Calculated properties

Crystal & Symmetry & Case & Method & Remark & Result & experiment \\
\hline
MoN$_{4}$W & P$\bar{6}$m2 & 2/2 superlattice & PET-OMAD-S (machine-learned potential) & - & formation energy -0.5 eV/atom & - \\
As$_{2}$In$_{4}$PSb & Pm & 2/2 superlattice & PET-OMat-S (machine-learned potential) & - & bulk modulus 46 GPa & - \\
Ag$_{2}$AsMg$_{2}$P & P4/nmm & 4/4 superlattice & r2SCAN meta-GGA & - & formation energy -0.3 eV/atom & - \\
AlB2-type lutetium diboride & P6/mmm & - & r2SCAN meta-GGA & - & density 9.791 g/cm³; mean distance to the nearest neighbour 2.118 Å; lattice constant a 3.231 Å; lattice constant c 3.687 Å; mean distance from Lu to its 12 nearest neighbours 2.623 Å & density = 9.76 g/cm³ (AlB2 type, calculated from lattice constants), a = 3.246, c = 3.704 Å (hexagonal) \\
B$_{2}$TiV & Pmc2$_{1}$ & 1/1 superlattice & r2SCAN meta-GGA & - & formation energy -0.9 eV/atom & - \\
K$_{2}$NbO$_{6}$Ta & R3m & 1/1 superlattice & MS0 & - & volume 13 Å³/atom & - \\
Cd$_{2}$SSeSn$_{2}$Te$_{2}$ & Pm & - & HSE06 hybrid DFT & - & computed band gap 0.0 eV & - \\
LiNaS$_{4}$Ti$_{2}$ & P2/m & 1/1 superlattice & mBEEF & doubtful: it includes the strain energy of another functional's geometry & formation energy -1.5 eV/atom & - \\
LaSiZn & I4$_{1}$md & - & r2SCAN meta-GGA & - & volume 22 Å³/atom & - \\
CuHf$_{2}$Pd & P4mm & 1/1 superlattice & HSE06 hybrid DFT & - & volume 18 Å³/atom & - \\
ErS$_{4}$V & I4$_{1}$/amd & - & SevenNet-l3i5 (machine-learned potential) & - & elastic constant C44 6.75 GPa; highest zone-centre vibration of the computed cell 495.8 cm⁻¹; Poisson's ratio (Hill average) 0.403; longitudinal speed of sound in a polycrystal 4.535 km/s; transverse speed of sound in a polycrystal 1.828 km/s; elastic Debye temperature 213.3 K & - \\
CoHfRuSc & P4mm & - & r2SCAN meta-GGA & - & computed band gap 0.0 eV & - \\
Ta8MnFeP2 & P422 & 1 + 1 superlattice & PBEsol+SOC & - & density of states within about 0.4 eV of the Fermi level 0.877 states/eV per atom; largest spin moment on one atom 0.608 μB; largest orbital moment on one atom, in size 0.047 μB & - \\
MgS$_{2}$Zn & P3m1 & 2/2 superlattice & HISS & - & computed band gap 4.3 eV & - \\
Cu$_{3}$MnNi$_{4}$ & P4/mmm & - & DFT-LDA & - & density of states within about 0.4 eV of the Fermi level 0.935 states/eV per atom; spin polarisation near the Fermi level 23.35 %; largest spin moment on one atom 2.534 μB & - \\
CoGe$_{2}$PdPt$_{6}$Si$_{2}$ & Pm & 1/1 superlattice & DFT (PBEsol) & - & density 14.73 g/cm³; mean distance to the nearest neighbour 2.400 Å; lattice constant a 6.101 Å; lattice constant b 3.798 Å; lattice constant c 7.484 Å; β of the conventional cell 92.12 ° & - \\
MnPd4Ni3 & I4/mmm & - & DFT (PBEsol) & - & density 10.55 g/cm³; mean distance to the nearest neighbour 2.597 Å; lattice constant a 3.777 Å; lattice constant c 14.49 Å; mean distance from Pd to its 12 nearest neighbours 2.635 Å & - \\
dimanganese boride (Mn$_{2}$B) & I4/mcm & - & r2SCAN meta-GGA & doubtful: it includes the strain energy of another functional's geometry & formation energy -0.1 eV/atom & formation enthalpy = -91.6 kJ/mol, or -0.316 eV/atom (tetragonal, 298 K) \\
CaGePd$_{2}$Si & I4mm & - & HSE06 hybrid DFT & - & formation energy -0.8 eV/atom & - \\
Sn3Pb3SeSTe4 & Pm & 1 + 1 superlattice & DFT (PBEsol) & - & volume 30 Å³/atom & - \\
Bi$_{2}$Pb$_{2}$S$_{5}$ & - & two-dimensional structure, 180°-twisted bilayer, S-on-S stacking & TASK & - & electron affinity 4.6 eV & - \\
S$_{4}$TaW & R3m & 1/1 superlattice & SCAN & - & density of states within about 0.4 eV of the Fermi level 0.331 states/eV per atom & - \\
LuMn$_{2}$Ru$_{2}$ScSi$_{4}$ & C222 & - & PBEsol+DMFT & - & largest lasting moment of a d shell in the paramagnet 2.560 μB; largest instantaneous moment of a d shell 2.944 μB & - \\
Ta4CuGa & I422 & - & r2SCAN meta-GGA & - & lattice constant a 6.258 Å; lattice constant c 5.016 Å; density 14.49 g/cm³; mean distance to the nearest neighbour 2.620 Å; mean distance from Cu to its 10 nearest neighbours 2.643 Å & - \\